Computed values

MACE-MPA-0 (machine-learned potential) run on V4WRu (Cmmm), (100) surface, 4.2 Å film finished: specific surface energy = 2.45 J/m2
r2SCAN run on trigonal MgCdZn2Te4 (P3m1, no. 156), Bi replacing Te (next to 4 Zn), 1/16 substitution finished: unit cell dimension a = 4.440 Å, length of lattice vector c = 14.83 Å, ⟨d⟩ from the doped site to its 4 NNs = 2.725 Å, change in average atomic volume = 0.502 %
r2SCAN run on trigonal Ti3Pt2NiGe3 (P3m1, no. 156), (11-20)-oriented surface, 4.1 Å thick film finished: average distance from each atom to its closest neighbor = 2.389 Å, film thickness measured between the outermost atomic centers = 2.374 Å, smallest interatomic separation = 2.216 Å
PET-OMat-S (machine-learned potential) run on orthorhombic Fe2Co3Si3 (Amm2, no. 38) finished: Debye temperature derived from elastic moduli = 536.5 K
PET-MAD-S 1.6 (machine-learned potential) run on tetragonal NbMoN (P4/nmm, no. 129), neutral vacancy on the Nb sublattice, pure-element reservoirs, 24-atom supercell finished: ΔEf = 3.25 eV
PBEsol run on orthorhombic ordered Sn0.125Si0.875C (Pmm2, no. 25) finished: ΔHf = -0.09 eV atom⁻¹
mBEEF run on Mg4ZrNb3N8 (R-3m), neutral N vacancy (next to 3 Mg, 2 Nb and 1 Zr), 32-atom cell, from the pure elements (remark: doubtful: it includes the strain energy of another functional's geometry) finished: ΔEf = 3.24 eV
r2SCAN run on C54 TiSi2 (Fddd, no. 70), Pb replacing Ti, 1/12 substitution finished: unit cell dimension a = 4.788 Å, unit-cell edge length b = 8.366 Å, length of lattice vector c = 8.676 Å, ⟨d⟩ from the doped site to its 10 NNs = 2.919 Å, change in average atomic volume = 3.777 %
PBEsol run on tetragonal AgCuTeO (P4/nmm, no. 129), (100)-oriented surface, 11.3 Å thick film finished: specific surface energy = 0.16 J/m2
optPBE-vdW run on orthorhombic ordered HgSe0.6Te0.4 (Imm2, no. 44) (remark: doubtful: it includes the strain energy of another functional's geometry) finished: ΔHf = -0.08 eV atom⁻¹
r2SCAN+SOC run on trigonal Ti3Nb2W2N7 (P3m1, no. 156), Ta replacing Nb (site 1 of 2), 16.7% Ta doping finished: mean density of states in a window of roughly ±0.4 eV centred on EF = 0.352 states/eV per atom
PBEsol run on NbAu2Zn3 (P4/mmm) finished: elastic modulus C33 = 166.5 GPa, elastic modulus C44 = 64.32 GPa, VRH Poisson's ratio = 0.379, longitudinal sound velocity vl (polycrystalline) = 4.060 km/s, transverse elastic wave velocity in the polycrystal = 1.791 km/s, Debye temperature derived from elastic moduli = 241.9 K
r2SCAN run on tetragonal VCo3Ga2 (P4/mmm, no. 123) finished: unit cell dimension a = 2.709 Å, length of lattice vector c = 9.396 Å, D_calc = 8.843 g cm⁻³, average distance from each atom to its closest neighbor = 2.465 Å, smallest interatomic separation = 2.455 Å
r2SCAN run on trigonal SrBi2O6 (P-31m, no. 162), (11-20)-oriented surface, 8.4 Å thick film finished: average distance from each atom to its closest neighbor = 2.111 Å, film thickness measured between the outermost atomic centers = 7.590 Å, smallest interatomic separation = 1.965 Å
r2SCAN run on monoclinic Ca2Ag7AuP4 (Pm, no. 6) finished: ΔHf = -0.34 eV atom⁻¹
SCAN+rVV10 run on KNa2P (Fm-3m), (110) surface, 7.6 Å film (remark: doubtful: it includes the strain energy of another functional's geometry) finished: specific surface energy = 0.57 J/m2